Ba5SnS6 (#12), (010) face, slab thickness = 13.3 Å by r²SCAN+SOC → EA 1.0 eV
Cu2GeSeTe2 (#44), (100) face, slab thickness = 4.2 Å by r2SCAN meta-GGA → EA 4.0 eV
Ga2Al2PAs3 (#8), point defect V_Ga^0 (site 3 of 3), 32-site supercell, all Δμ = 0 relative to the elemental phases by r²SCAN+D3(BJ)-ATM → defect formation enthalpy ΔH_f 4.3 eV
Ba2LaRuO6 (#148), point defect Lu_Ba, 1-in-6 replacement by PBE0 (remark: not the ground state) → calculated E_gap (HOMO-LUMO) 0.383 eV, net magnetic moment of the simulation cell (spin only) 8 μ_B, largest on-site spin moment 1.840 μ_B
NaAcPo2 (#166) by r2SCAN meta-GGA → volume per atom 39 Å³/atom
In5N4P (#160), (11-20) face, slab thickness = 7.2 Å by HSE12 → EA 4.4 eV
TiFe2In (P4/mmm), (110) surface, 8.5 Å film by DFT (PBEsol) (remark: doubtful) → average distance from each atom to its closest neighbor 2.462 angstrom, separation of the film's two opposite outermost atomic planes 7.342 angstrom, minimum interatomic distance 2.375 angstrom
V4InAlC2 (#187), (11-20) face, slab thickness = 7.3 Å by HSEsol → E_vac − E_F 3.8 eV
HfSn2SiO8 (Immm) by DFT-LDA → CBM effective mass 0.30 m_0
CsTiTe2 (#15), (001) face, slab thickness = 8.8 Å by DFT-LDA (remark: doubtful: it includes the strain energy of another functional's geometry) → surface energy 0.6 J/m^2
Nb3Rh7 (#12), (100) face, slab thickness = 20.6 Å by r2SCAN meta-GGA → surface energy 2.5 J/m^2
MgZn2SSe2 (I-4m2), Sb substituting for Se, 1 in 10 by HSE06 hybrid DFT → cell parameter a 4.016 angstrom, c-axis length 17.46 angstrom, doped-site bond distance d_avg, averaged over the 4 nearest neighbours 2.682 angstrom, change in cell volume per atom 1.835 %